First-principles data

- amorphous In-Ga oxide (In:Ga = 1:5), In atom (bonded to 6 O; 3.35 Å from the defect) at an O vacancy (charge 0; the missing O was bonded to 2 In and 2 Ga; nearest metals In at 2.0 Å, In at 2.0 Å, Ga at 2.1 Å, Ga at 2.5 Å and Ga at 3.1 Å): HSE06 on r2SCAN geometries (remark: such values missed their lab check, which had only other elements; a learned potential made the glass) quadrupole coupling C_Q of ¹¹⁵In -439 MHz
- As1 Ga1 [F-43m, #216], Sb substituting for Ga at an extrinsic stacking fault (ESF) on (111), charge state 0, relative to its bulk site: HSE06 on r2SCAN geometries (VASP) (remark: not checked against measurements) site energy (1.2 Å from the fault's middle towards the anion face, in cubic stacking) -0.172 eV, site energy (2.0 Å from the fault's middle towards the cation face, in hexagonal stacking) -0.083 eV, site energy (5.3 Å from the fault's middle towards the cation face, in cubic stacking) -0.174 eV
- reaction Ti(C6H6)2(g) + 3 AlH3(N(CH3)3)(g) → Al3Ti(s) + C6H6(g) + 3 N(CH3)3(g) + 9/4 C2H4(g) + 3/2 CH4(g): rev-vdW-DF2 (remark: this method missed its lab check, putting depositions too far uphill) electronic reaction energy -2.50 eV, reaction free energy with each gas at 1 bar (200 °C) -4.55 eV, reaction free energy with each gas at 1 bar (300 °C) -5.08 eV, reaction free energy with each gas at 1 bar (400 °C) -5.59 eV
- single Ga atom on freestanding 1H-TaS2 monolayer with one S vacancy in the top S layer: r2SCAN+rVV10 on rev-vdW-DF2 geometries (remark: this method missed its lab check; noisy, as this method makes the sheet falsely magnetic; a site away from the opening is lower) binding energy (at its deepest site, against the free atom, positive if bound) 2.80 eV, energy relative to an adatom on the pristine sheet (at its deepest site) 0.27 eV
- molybdenum–thallium neutral-atom pair in isolation, lowest state identified, atoms colliding head-on, vs. initial relative kinetic energy: scalar-relativistic r2SCAN (remark: not checked against measurements; lacks spin-orbit coupling, which matters here) distance of closest approach (at 1 eV) 2.229 Å, distance of closest approach (at 3 eV) 2.072 Å, distance of closest approach (at 10 eV) 1.823 Å, distance of closest approach (at 30 eV) 1.557 Å, distance of closest approach (at 100 eV) 1.250 Å
- adsorbate-free Ru(0001), surface Ru atom (bonded to 9 Ru, and to Ti and I of the adsorbate; level with the adsorbate-free surface's top heavy atom; one of 3 alike) beside reacted TiI4 (split into I3Ti (on Ru) and I (on Ru)), surface concentration Γ = 0.99 nm⁻²: PBEsol ΔSCF on r2SCAN+rVV10 geometries (remark: its lab check passed, but had no case like this; other products may be lower) core-level Ru 3d5/2 binding energy (from the Fermi level, calibrated to one measured line) 279.71 eV, core-level Ru 3d5/2 binding-energy shift (relative to the substrate's own line) -0.28 eV
- Si impurity at the coincidence interface of (110)-oriented Mo and (0001)-oriented Ti, solute in its most stable interstice, coverage 1 atom per 1.05 nm², 15 surface cells matched to 14, twisted by 0.4°, Ti lattice strained 1.4% and -0.6%: r2SCAN (remark: not checked against measurements; an idealized interface, with no sites tried inside the Ti; the partner has distorted) segregation energy from a substitutional site in bulk Mo (negative if bound) -1.37 eV
- monoclinic HfO2 [P21/c], W on Hf's site, in its lowest form at each charge: HSE06 (remark: the supercell may bias an open shell's anisotropy; not checked against measurements) change in formation energy at a hydrostatic volume change of -1.5% (charge 0) -51 meV, change in formation energy at a hydrostatic volume change of +1.5% (charge 0) 57 meV, change in formation energy at -2% biaxial strain in the (001) plane (charge 0) -96 meV, change in formation energy at +2% biaxial strain in the (001) plane (charge 0) 67 meV, change in formation energy at -1% strain under uniaxial stress along [100] (charge 0) -7 meV, change in formation energy at +1% strain under uniaxial stress along [100] (charge 0) 8 meV
- gas-phase dissociation InEt3⁺ → InEt2⁺ + C2H5: ωB97M-V//ωB97X-D3(BJ) (remark: not checked against measurements) dissociation energy at 0 K 0.71 eV
- monoclinic ZrO2 [P2_1/c, #14], Ti on the Zr site, charge +2, spin 1, about C1 symmetry, nucleus: O with 3 Zr at 2.04 to 2.16 Å, 2.78 Å from the atom with the most spin: HSE06 (remark: a lower, rearranged state exists) net p spin on the atom (in its PAW sphere) 0.026 electrons
- dissociative electron attachment to gas-phase BBr3(CO) producing BBr3⁻ and CO: CCSD(T)//ωB97X-D3(BJ) (remark: not checked against measurements) thermochemical threshold energy at 0 K -0.92 eV
- hcp Ti, Zn–vacancy pair, in the energetically most favorable arrangement on its migration route: r2SCAN (remark: a rival form or path lies close; the same calculation in PBEsol missed its lab check) lowest principal value of the elastic dipole (positive if it expands the crystal) -8.6 eV, middle principal value of the elastic dipole (positive if it expands the crystal) -6.3 eV, highest principal value of the elastic dipole (positive if it expands the crystal) -5.5 eV